First-principles data

1. the gas-phase reaction Si(CH3)3(OCH3) + Si(OOH)(OSiH3)3 → Si(CH3)3(OOSi(OSiH3)3) + CH3OH, second reactant: a molecular model of a hydroperoxide; surface modeled: silica: ωB97M-V//ωB97X-D3(BJ) (remark: not checked against measurements) enthalpy of activation at 298 K (singlet pathway, from separated reactants) 76.2 kJ mol⁻¹
2. gas-phase reaction Ga(OEt)3 + H2S → Ga(OEt)2(SH) + EtOH: ωB97M-V//PBE0-D3(BJ) (remark: not checked against measurements; the reactants first form a complex; the barrier from the reactants' complex may be much higher) enthalpy of activation, ΔH‡, at T = 298 K for a single step, with separated reactants as the zero of enthalpy -18.8 kJ mol⁻¹, one-step Gibbs activation energy at 298 K and 1 bar with respect to the free reactants 27 kJ mol⁻¹, one-step Gibbs activation energy at 500 K and 1 bar with respect to the free reactants 59 kJ mol⁻¹, one-step Gibbs activation energy at 700 K and 1 bar with respect to the free reactants 91 kJ mol⁻¹
3. gas-phase reaction Ga(OEt) → Ga(OH) + C2H4: CCSD(T)//PBE0-D3(BJ) (remark: not checked against measurements) one-step enthalpic barrier at 298 K 268.1 kJ mol⁻¹
4. the gas-phase reaction Al(CH3CH(CH2)CH3)2(CH3O) → Al(CH3CH(CH2)CH3)(CH3O)(CH3) + CH3CHCH2: ωB97M-V//PBE0-D3(BJ) (remark: this method missed its lab check on main-group barriers) enthalpy barrier at 298 K for one step 160.7 kJ mol⁻¹
5. gas-phase reaction Ag(OMe) → AgH + HCHO: ωB97M-V//PBE0-D3(BJ) (remark: not checked against measurements) one-step enthalpic barrier at 298 K 107.3 kJ mol⁻¹, one-step activation free energy at 298 K and 1 bar 107 kJ mol⁻¹, one-step activation free energy at 500 K and 1 bar 107 kJ mol⁻¹, one-step activation free energy at 700 K and 1 bar 107 kJ mol⁻¹
6. gas-phase reaction Al(dmap)(CH3)2 → Al(CH3N(CH2)CH2CH(CH3)O)(CH3) + CH4, dmap: 1-dimethylamino-2-propoxide: ωB97M-V//PBE0-D3(BJ) (remark: this method missed its lab check on main-group barriers) enthalpy barrier at 298 K for one step 245.6 kJ mol⁻¹
7. gas-phase reaction CuCp2 + H2O → CuCp(OH) + CpH: ωB97M-V//PBE0-D3(BJ) (remark: not checked against measurements; the saddle lies below the separated products; the barrier from the reactants' complex may be much higher) enthalpy of activation, ΔH‡, at T = 298 K for a single step, with separated reactants as the zero of enthalpy 44.2 kJ mol⁻¹, one-step Gibbs activation energy at 298 K and 1 bar with respect to the free reactants 91 kJ mol⁻¹, one-step Gibbs activation energy at 500 K and 1 bar with respect to the free reactants 123 kJ mol⁻¹, one-step Gibbs activation energy at 700 K and 1 bar with respect to the free reactants 154 kJ mol⁻¹
8. gas-phase reaction Hf(NiPr2)(OMe)3 → Hf(NHiPr)(OMe)3 + propene: CCSD(T)//PBE0-D3(BJ) (remark: not checked against measurements) one-step enthalpic barrier at 298 K 281.3 kJ mol⁻¹